NiZn7O8 (#160) by r2SCAN+U -> shear elastic modulus 31 GPa, modulus of elasticity 86 GPa
actinium sesquioxide (021) surface (#63) by r2SCAN -> ionisation energy 4.5 eV
ZnMgSbI (#164) by r2SCAN -> formation energy -0.6 eV per atom
CuAl4As3Te2 (I-4m2), temperature: 300 by r2SCAN -> lattice contribution to the c-axis thermal conductivity at 300 K from Boltzmann transport theory at the r2SCAN level 7.20 W/(m K)
MgK2SiTe4 (#121) by r2SCAN+rVV10 -> D_calc 4.13 g cm⁻³, energy relative to the most stable decomposition products -30 meV per atom, atomization energy per atom 3.19 eV per atom
Pd2Y2O7 (#227) by DD-r2SCANH with spin-orbit coupling -> DD-r²SCANH direct–fundamental gap difference E_g,dir − E_g 0.44 eV
CdCs2GeSe4 (#15) by HSE06 -> theoretical energy gap 2.0 eV
AuCu3BaTe2 (#11) by r2SCAN -> theoretical energy gap 0.0 eV
WSiP3 (#166) by rev-vdW-DF2 -> formation energy -0.3 eV per atom
V5MnCl12 (#164) by r2SCAN+U+rVV10 -> relative weight of four-phonon processes in the scattering of heat-conducting phonons at 300 K (r2SCAN+U Boltzmann transport) 7.0 %, phonon mean free path at 50% cumulative lattice thermal conductivity at 300 K (BTE, r2SCAN+U) 57.2 nm
Sn6Ba5O15 (#164) by r2SCAN+rVV10 with independent particles and HSE06's gap, at long wavelengths -> zero-frequency birefringence at the independent-particle level 0.008, static refractive index in the independent-particle approximation 2.06
ordered CdSe1.5S0.5 (#6) by HSE06 -> theoretical energy gap 1.0 eV
CsScO(CO3) (P-62m) by HSE06 -> theoretical minimum vertical gap between the valence and conduction bands 5.24 eV, theoretical band gap with SOC 5.22 eV
Re2WB (#63) by r2SCAN -> D_calc 18.71 g cm⁻³, atomization energy per atom 7.56 eV per atom, density of states at the Fermi energy 0.432 per eV per atom
InY2Te4 (#156) by vdW-DF-cx -> V/N 33 Å^3/atom
HfCrSbO6 (#163), temperature: 300 by HSE06 (remark: without scattering by spins) -> highest principal lattice thermal conductivity at 300 K from the Peierls–Boltzmann equation with the HSE06 hybrid functional 20.10 W/(m K), directionally averaged lattice thermal conductivity κ_L of the isotopically pure crystal at 300 K from the HSE06 phonon BTE 20.21 W/(m K), 300 K lattice thermal conductivity (LTC) along a from the Peierls–Boltzmann equation using HSE06 20.10 W/(m K), lattice thermal conductivity along the b axis at 300 K from the Boltzmann transport equation with HSE06 20.10 W/(m K), BTE-predicted c-direction phonon thermal conductivity κ_ph at 300 K in HSE06 19.95 W/(m K)
aluminum fluoride oxide (#63) by r2SCAN -> formation energy -3.5 eV per atom
ordered CuCd0.5Zn0.5Te2 (#31) by r2SCAN -> bulk modulus B 51 GPa
WPdAg2S4 (100) surface (#111) by r2SCAN (remark: may be polar) -> surface energy per unit area 0.4 J/m^2
NbKO2F (#123) by r2SCAN -> Drude plasma frequency for E ∥ a 4.46 eV, plasma frequency for light polarized along b 4.46 eV, intraband plasma frequency for c-axis polarisation 0.13 eV
KAsP2O7 (#2) by HSE06, on the structure from r2SCAN -> optical dielectric constant ε_∞ calculated with HSE06 2.43
WCuAgTe4 (#23) by HSE06 -> theoretical minimum vertical gap between the valence and conduction bands 1.31 eV
NdCrS3 (Pnma) by r2SCAN -> D_calc 5.06 g cm⁻³, energy relative to the most stable decomposition products -13 meV per atom
Re2Ta3TiC (#227) by r2SCAN -> net spin moment 0.0 μ_B/atom